{"formula": "GaNTi2", "sg": "#166", "case": "at 10 GPa", "xc": "optB86b-vdW", "calculated band gap [eV]": 0.00}
{"formula": "AgF2K", "sg": "#166", "xc": "HSE", "calculated band gap [eV]": 4.14}